Calculated properties

| compound | symmetry | case | experiment | theory | remark | result |
|---|---|---|---|---|---|---|
| Mg4Nb4Fe3RuNi4 | P-43m | - | - | PET-OMat-S (machine-learned potential) | - | energy of formation 0.0 eV per atom |
| monoclinic Sc3SiSe2(010) slab | #15 | 17.2 Å thick film | - | DFT (r2SCAN) | - | density of states within about 0.2 eV of the Fermi level 0.389 states/eV per atom |
| monoclinic RuIr | #8 | - | - | hybrid DFT (HSE06) | - | density of states within about 0.4 eV of the Fermi level 0.752 states/eV per atom |
| rhombohedral Mn4GeS8 | #166 | neutral native Ge interstitial (Ge_i), simulation box of 26 atoms | - | PBEsol+DMFT | - | largest lasting moment of a d shell in the paramagnet 4.119 μB; largest instantaneous moment of a d shell 4.211 μB |
| tetragonal HfTaSi(100) slab | #129 | 9.5 Å thick film | - | hybrid DFT (HSE06) | - | work function 4.3 eV |
| monoclinic Ca3Ir2B | #15 | neutral B monovacancy (V_B), simulation box of 24 atoms | - | hybrid DFT (HSE06) | - | density of states within about 0.4 eV of the Fermi level 0.346 states/eV per atom |
| orthorhombic LuFeO3(100) slab | #62 | 5.5 Å thick film | bulk LuFeO3 (orthorhombic perovskite, Pnma): optical gap = 2.06 eV (powder, direct-transition Tauc fit, UV-vis absorbance) | PBEsol+DMFT | - | theoretical band gap 3.0 eV |
| monoclinic MgHgZnTe3(010) slab | #8 | 8.9 Å thick film | - | hybrid DFT (HSE06) | - | theoretical smallest direct gap 2.321 eV |
| monoclinic Ga4AlSb5 | #8 | neutral Ga monovacancy (V_Ga) (site 2 of 4), 30-atom cell, μi = μi(pure element) | - | MACE-MPA-0 (machine-learned potential) | - | defect formation energy 1.5 eV |
| monoclinic Fe6Ga2Al | #12 | neutral Al on the Fe site (Al_Fe) (next to 1 Al, 9 Fe and 4 Ga), simulation box of 27 atoms | - | r²SCAN+rVV10 | - | density of states within about 0.4 eV of the Fermi level 0.410 states/eV per atom; spin polarisation near the Fermi level -35.86 %; net spin moment of the cell 42.02 μB; largest spin moment on one atom 2.738 μB |
| Ca3HfPd4 | P4/mmm | Zr substituting for Hf, 1 in 4 | - | hybrid DFT (HSE06) | - | substitution energy 0.0 eV |
| orthorhombic YRh2Bi2 | #59 | neutral native Bi interstitial (Bi_i), 30-atom cell, μi = μi(pure element) | - | DFT (PBEsol) | - | defect formation energy 1.8 eV |
| tetragonal Hf4CN3(110) slab | #123 | 4.5 Å thick film | - | hybrid DFT (HSE06) | doubtful | density of states within about 0.2 eV of the Fermi level 0.391 states/eV per atom |
| orthorhombic Nb5Fe(100) slab | #65 | 4.5 Å thick film | - | MEAM (force field) | - | surface energy 2.2 J/m² |
| tetragonal Li4UO5(110) slab | #87 | 9.5 Å thick film | - | hybrid DFT (HSE06) | - | surface energy 0.5 J/m² |
| Hf2MoPtSi2 | Pmn21 | Zr substituting for Hf (9-fold site), 1 in 8 | - | OFR2 | - | density of states within about 0.4 eV of the Fermi level 0.547 states/eV per atom |
| hexagonal Al3As2Sb(10-10) slab | #186 | 10.7 Å thick film | - | HSE12s | - | theoretical smallest direct gap 1.452 eV |
| orthorhombic ZrTi2N | #65 | - | - | DFT (PBEsol) | - | density of states within about 0.4 eV of the Fermi level 0.599 states/eV per atom |
| tetragonal Li2TaNbO6 | #99 | substitutional Mo on the Nb site (Mo_Nb), site fraction 1/4 | - | r²SCANh | - | theoretical widest gap near the Fermi level 1.534 eV; theoretical gap between filled and empty levels 1.435 eV; net spin moment of the cell 1 μB; largest spin moment on one atom 0.799 μB |
| La4CuZn | P4/mmm | Cd substituting for Cu, 1 in 4 | - | DFT (r2SCAN) | - | lattice constant a 3.829 Å; lattice constant c 12.40 Å; mean distance from the doped site to its 8 nearest neighbours 3.279 Å; change in volume per atom 0.863 % |
| hexagonal TaIrRh(10-10) slab | #194 | 7.6 Å thick film | - | rMS-RPBEl | - | work function 3.7 eV |
| rhombohedral Ba2PdSe | #166 | neutral Pd on the Se site (Pd_Se), 28-atom cell, μi = μi(pure element) | - | hybrid DFT (HSE06) | doubtful: it includes the strain energy of another functional's geometry | defect formation energy 3.4 eV |
| monoclinic InGa6P2As5 | #8 | neutral As monovacancy (V_As) (site 4 of 5), 42-atom cell, μi = μi(pure element) | - | mBEEF | doubtful: it includes the strain energy of another functional's geometry | defect formation energy 3.8 eV |
| tetragonal BaSc2As2 | #139 | - | - | DFT (PBEsol) | - | energy of formation -1.1 eV per atom |